Formula, Space group, Case, experiment, Method, Remark, Result
CaCu2Ga, R-3m, on the lattice of CaCu2Al, -, GGA-PBEsol, -, elastic tensor component C13 16.17 GPa; elastic tensor component C33 79.10 GPa; elastic tensor component C44 15.87 GPa; Poisson's ratio (Hill) 0.268; longitudinal wave velocity of the polycrystalline aggregate 4.397 km s⁻¹; S-wave velocity of the polycrystalline material 2.477 km s⁻¹
HfPdFeGa, I-4m2, -, -, HSE06 hybrid DFT, doubtful: it includes the strain energy of another functional's geometry, heat of formation -0.45 eV/atom
ZrSi2, No. 181, -, "ZrSi2 (orthorhombic, Cmcm): Young's modulus 270 GPa", r2SCAN meta-GGA, -, electronic density of states near the Fermi level (within about 0.2 eV) 0.402 states/eV per atom; isotropic shear modulus μ (Hill approximation) 104.9 GPa; Young's modulus E in the Hill approximation 250.2 GPa; elastic tensor component C11 274.8 GPa; elastic tensor component C12 61.59 GPa; elastic tensor component C13 47.64 GPa
C3NH5I, -, "nanosheet, on the lattice of C3NH5Br", -, HSE06 hybrid DFT, -, electron affinity (EA) 2.46 eV